According to ωB97X-D3(BJ), the reactant complex of the gas-phase reaction Hf(N(CH3)2)3Cp + HOSiH2OSiH2OH → Hf(OSiH2OSiH2OH)(N(CH3)2)3 + CpH (singlet; second reactant: a molecular model of a pair of neighbouring silanols; surface modeled: silica) has an entropy at 298 K and 1 bar relative to the separated reactants of -245.4 J/(mol K), a N-Si distance (additional bond between the two reactants) of 1.97 Å, a N-Si Mayer bond order (additional bond between the two reactants) of 0.59 and a total Hirshfeld charge on the first reactant's atoms of 0.14 e.
At the ωB97X-D3(BJ) level, the reactant complex of the gas-phase ligand exchange MoCl4 + AlH(CH3)2 → MoHCl3 + Al(CH3)2Cl (triplet) shows an entropy at 298 K and 1 bar relative to the separated reactants of -181.2 J/(mol K), a Mo-Al distance (additional bond between the two reactants) of 2.96 Å, a Mo-Al Mayer bond order (additional bond between the two reactants) of 0.13, a Mo-C distance (additional bond between the two reactants) of 2.43 Å, a Mo-C Mayer bond order (additional bond between the two reactants) of 0.49 and a total Hirshfeld charge on the first reactant's atoms of 0.07 e.
According to ωB97X-D3(BJ), the product complex of the gas-phase reaction Hf(N(CH3)2)3Cp + Si(OH)(NH2)3 → Hf(OSi(NH2)3)(N(CH3)2)2Cp + HN(CH3)2 (singlet; second reactant: a molecular model of a silanol on nitride; surface modeled: silicon nitride) has an entropy at 298 K and 1 bar relative to the separated reactants of -225.8 J/(mol K) and a total Hirshfeld charge on the first reactant's atoms of 0.15 e.
According to ωB97X-D3(BJ), the reactant complex of the gas-phase reaction HfCpCl3 + Si(NH2)4 → Hf(NH2)CpCl2 + SiCl(NH2)3 (singlet; second reactant: a molecular model of an amino group; surface modeled: silicon nitride) has an entropy at 298 K and 1 bar relative to the separated reactants of -204.5 J/(mol K), a Hf-N distance (additional bond between the two reactants) of 2.37 Å, a Hf-N Mayer bond order (additional bond between the two reactants) of 0.43 and a total Hirshfeld charge on the first reactant's atoms of -0.35 e.